DFT results

Calculations on SrCaNi$_{4}$F$_{12}$ (strontium calcium nickel fluoride) in C2/m with HSE06 (remark: doubtful: it includes the strain energy of another functional's geometry) yield an enthalpy of mixing ΔH$_{mix}$ from the P$\bar{3}$1m end members SrNi$_{2}$F$_{6}$ and CaNi$_{2}$F$_{6}$ of 5.110 meV atom⁻¹.

Calculations on Cd$_\text{Au}$ in RbKAuAs (rubidium potassium gold arsenide) in Ama2 (1 out of 8) with Hartree-Fock (remark: doubtful: the k-mesh, or the interpolation on it, may be too coarse) yield a computed width of the largest electronic gap close to E$_{F}$ of 4.172 eV and a computed HOMO-LUMO energy gap ΔE$_{HL}$ of 4.172 eV.

With MACE-MPA-0 (machine-learned potential), we obtain for the (10-11) surface of Cr2Pd2C in R-3m (4.8 Å film) a surface energy of 1.78 J/m².

Calculations on the (100) surface of LiBaGaP$_{2}$ (lithium barium gallium phosphide) in C2/m (d$_{slab}$ = 10.8 Å) with r²SCAN+D3(BJ) yield a surface energy of 1.12 J/m².

With r²SCAN, we obtain for the (110) surface of Pt$_{2}$PdCu$_{3}$ intermetallic in P4/mmm (d$_{slab}$ = 5.8 Å) a work function of 5.15 eV.

Calculations on V$_\text{Ge}^{0}$ (site 9 of 9) in ordered Sn$_{0.375}$Ge$_{0.5625}$Si$_{0.0625}$ in Cm (32-atom cell, chemical potentials of the pure elements) with LDA (remark: doubtful: a label or description may not fit the structure that was computed) yield a defect formation energy of 1.67 eV.

Calculations on Ge substituting for Bi in BiAlO3 in P4mm (1 in 8) with HSE06 yield a computed width of the largest electronic gap close to E$_{F}$ of 1.442 eV, a computed HOMO-LUMO energy gap ΔE$_{HL}$ of 1.442 eV, a total spin magnetic moment of the cell of 1 Bohr magnetons and a maximum site-projected spin moment of 0.223 Bohr magnetons.

With WC, we obtain for As$_\text{Se}$ in Al$_{2}$BaS$_{2}$Se$_{2}$ in Cccm (dopant: As, 25%) a total spin magnetic moment of the cell of 1 Bohr magnetons and a maximum site-projected spin moment of 0.308 Bohr magnetons.

Calculations on the (100) surface of Mg3Ru in I4/mmm (4.1 Å film) with PET-OMat-S (machine-learned potential) yield a surface energy of 0.75 J/m².

Calculations on W substituting for Ir in L12 TiIr3 in Pm-3m (1 in 24) with PBEsol yield an electronic DOS in a window of about ±0.4 eV centered on the Fermi energy of 0.719 states/eV per atom.

Calculations on ErZn$_{2}$ intermetallic in Imma with optPBE-vdW yield a net spin moment of 0.86 μB/atom.

With GAM, we obtain for Pt$_{6}$AuGa intermetallic in P4/mmm an electronic DOS in a window of about ±0.4 eV centered on the Fermi energy of 0.897 states/eV per atom.

With LDA, we obtain for PtGaAl$_{4}$ intermetallic in I4$_{1}$/amd a computed bandgap energy of 0.00 eV.

With HSE06, we obtain for Br$_{2}$CdCl$_{2}$Rb$_{2}$ in I4/mmm a computed minimum direct energy gap of 4.245 eV.

With LDA+U, we obtain for paramontroseite O$_{2}$V in Pnma a net spin moment of 0.33 μB/atom.

With PBEsol, we obtain for GeNi$_{2}$PY in I4mm an electronic DOS in a window of about ±0.4 eV centered on the Fermi energy of 0.517 states/eV per atom.

Calculations on Sc$_{4}$FeRuPd$_{2}$ intermetallic in P4/mmm with PBEsol yield an atomic volume of 16.2 Å^3/atom.

Calculations on Cu$_\text{Ge}^{0}$ in Cu$_{5}$Ge (copper germanide) in C2/m (36-atom cell, Cu-rich growth conditions) with r²SCAN+D3(BJ)-ATM (remark: doubtful: it includes the strain energy of another functional's geometry) yield a defect formation energy of 0.07 eV.

Calculations on V$_\text{Ti}^{0}$ (next to 12 Ti) in Ti$_{4}$Zn intermetallic in I4/mmm (25 atoms per supercell) with PBEsol yield an electronic DOS in a window of about ±0.4 eV centered on the Fermi energy of 1.240 states/eV per atom.

With HSE12, we obtain for Rb$_{2}$CoS$_{2}$ (rubidium cobalt sulfide) in Ibam (remark: not the ground state) a computed width of the largest electronic gap close to E$_{F}$ of 3.524 eV, a computed HOMO-LUMO energy gap ΔE$_{HL}$ of 3.524 eV and a maximum site-projected spin moment of 2.645 Bohr magnetons.

With HSE06, we obtain for Hf$_{2}$Pt$_{3}$ intermetallic in I4/mmm an electronic DOS in a window of about ±0.2 eV centered on the Fermi energy of 0.355 states/eV per atom.

Calculations on the (110) surface of Ir$_{2}$Sn$_{3}$ intermetallic in C2/c (d$_{slab}$ = 10.3 Å) with r²SCAN+SOC (remark: doubtful: it includes the strain energy of another functional's geometry) yield a surface energy of 1.27 J/m².

With PBEsol, we obtain for Mg$_{2}$HgZn$_{2}$Te$_{5}$ (magnesium mercury zinc telluride) in Imm2 a softest optical mode frequency at q = 0 (negative if unstable) of 27.17 cm⁻¹.

Calculations on a (110)-oriented film of Ta$_{8}$Rh intermetallic (thickness of about 14 Å, with substitution of the outermost Ta by V) with PBEsol yield a net spin moment of 0.18 μB/atom.

With mBEEF, we obtain for Br substituting for O (site 4 of 4) in BaH2I2O7 in C2/c (1 in 14) (remark: doubtful) a total spin magnetic moment of the cell of 1 Bohr magnetons.

With PET-OMat-S (machine-learned potential), we obtain for the (100) surface of Mg4ScSe5 in I4/mmm (7.7 Å film) a surface energy of 0.65 J/m².

Calculations on the (110) surface of CuSn2 in Fm-3m (11.3 Å film) with LDA (remark: doubtful) yield an electronic DOS in a window of about ±0.2 eV centered on the Fermi energy of 0.521 states/eV per atom.

With HSE06, we obtain for Te$_\text{Se}$ (site 5 of 5) in Ge$_{5}$SSe$_{5}$Sn in Pm (1 out of 10) a computed width of the largest electronic gap close to E$_{F}$ of 0.403 eV and a computed HOMO-LUMO energy gap ΔE$_{HL}$ of 0.403 eV.

With r²SCAN, we obtain for V$_\text{Ti}^{0}$ (13-fold site) in Ti$_{6}$IrGe$_{2}$ (titanium iridium germanide) in P$\bar{6}$2m (27 atoms per supercell) an electronic DOS in a window of about ±0.4 eV centered on the Fermi energy of 1.023 states/eV per atom.

Calculations on MnGa$_{2}$O$_{4}$ (manganese gallium oxide) in C2/m with r²SCAN+rVV10 (remark: not the ground state) yield a m$_{e}$* of 0.29 m_e.

Calculations on Ti$_{2}$Pd$_{2}$In intermetallic in P4/mbm with PBEsol yield a computed bandgap energy of 0.00 eV.

Calculations on TaCrP (tantalum chromium phosphide) in P$\bar{6}$2m with PBEsol+DMFT yield a max. long-lived d moment (PM state) of 0.366 Bohr magnetons, a largest instantaneous d-electron local moment of 1.918 Bohr magnetons and a quasiparticle mass enhancement factor m*/m$_{b}$ of 1.324.